Computed values

crystal & space group & system & method & remark & result \\
\hline
NiAuSi4 & P4/mmm & at 6 GPa & DFT (PBE) & doubtful & density of states within about 0.2 eV of the Fermi level 0.363 states/eV per atom \\
tetragonal zirconium trialuminide & - & at p = 5 GPa & DFT-LDA & - & density of states within about 0.2 eV of the Fermi level 0.255 states/eV per atom \\
CdAg2Sn & No. 225 & - & PET-MAD-S 1.6 (machine-learned potential) & doubtful: the cell is unstable against strain in DFT & elastic constant C11 48.51 GPa; elastic constant C12 72.25 GPa; elastic constant C44 10.22 GPa \\
ordered Ga1.5Al0.5NSb & No. 8 & - & DFT (PBE) & doubtful: it includes the strain energy of another functional's geometry & formation energy -0.02 eV/atom \\
Ta2VCN2 & No. 38 & - & AM05 & - & density of states within about 0.2 eV of the Fermi level 0.208 states/eV per atom \\
Cd3SeTe2 & No. 8 & uniaxial strain ε = -1% along [001] & MACE-MPA-0 (machine-learned potential) & - & volume 34.4 Å³/atom \\
W7Re & No. 115 & - & DFT (PBEsol) & - & volume 15.8 Å³/atom \\
SrPbGeO4 & No. 19 & - & PET-MAD-S 1.6 (machine-learned potential) & - & volume 15.7 Å³/atom \\
In3AlO6 & Cm & - & SevenNet-0 (machine-learned potential) & doubtful: it relaxed to a cell whose proportions differ from the given one's by over 8% & lowest optical phonon at the zone centre (negative if imaginary) 46.48 cm⁻¹ \\
HfSnO4 & No. 65 & - & DFT (PBE) & - & volume 12.7 Å³/atom \\
SnSi4Ge5 & I-4 & +1% uniaxial strain along [001], other dimensions held & r2SCAN meta-GGA & - & hole mass (harmonic mean over directions) 0.141 m_e; energy relative to the unstrained cell 0.837 meV/atom; uniaxial stress, positive in tension 1.340 GPa \\
zinc-blende NbN & F-43m & - & DFT (PBE) & doubtful: it includes the strain energy of another functional's geometry & energy relative to the wurtzite structure 39.65 meV/atom \\
ordered AlP0.5As0.25Sb0.25 & No. 8 & - & DFT (PBE) & doubtful & mean electron effective mass 0.34 m_e \\
Ta3WN4 & No. 44 & (010) in-plane biaxial strain of -1% & r2SCAN meta-GGA & - & calculated band gap 0.00 eV \\
Rb2FCl & No. 28 & uniaxial strain ε = -1.5% along [100] & PET-OMat-S (machine-learned potential) & - & volume 32.9 Å³/atom \\
LaAgO2 & No. 194 & at p = 5 GPa & HSE06@PBE & - & calculated smallest direct gap 4.332 eV \\
MoReS3Se & No. 25 & uniaxial strain ε = +1.6% along [010] & rev-vdW-DF2 & - & density of states within about 0.4 eV of the Fermi level 0.434 states/eV per atom; energy relative to the unstrained cell 0.546 meV/atom; uniaxial stress, positive in tension 0.686 GPa \\
Ge2Sb2S5 & Cm & +1% biaxial strain in the (001) plane & r2SCAN meta-GGA & - & lattice constant a 12.41 Å; lattice constant b 5.532 Å; lattice constant c 8.658 Å; density 4.148 g/cm³; mean distance to the nearest neighbour 2.474 Å; shortest distance from S to its first shell of neighbours 2.355 Å \\
ordered In0.75Ga0.25Se0.75S0.25 & No. 156 & (0001) in-plane biaxial strain of -1.5% & PET-MAD-S 1.6+D3(BJ) (machine-learned potential) & - & volume 26.7 Å³/atom \\
WVS2Te2 & P3m1 & - & DFT-LDA & doubtful: it includes the strain energy of another functional's geometry & formation energy -0.58 eV/atom \\
NaLiTa2O6 & Pmm2 & - & SevenNet-0+D3(BJ) (machine-learned potential) & without LO-TO splitting & highest zone-center phonon frequency 865 cm-1 \\
ordered Hf0.5Ti0.5VO4 & No. 35 & (010) in-plane biaxial strain of -2% & r2SCAN meta-GGA & - & lattice constant a 6.358 Å; lattice constant b 6.576 Å; lattice constant c 5.877 Å; density 6.167 g/cm³; mean distance to the nearest neighbour 1.897 Å; shortest distance from V to its first shell of neighbours 1.848 Å \\
ordered Hf0.5Ti0.5O2 & No. 30 & (001) in-plane biaxial strain of +1.2% & RPBE & - & volume 11.9 Å³/atom \\
Fe2PtNi5 & Pmm2 & - & PET-OMat-S (machine-learned potential) & - & bulk modulus 148 GPa \\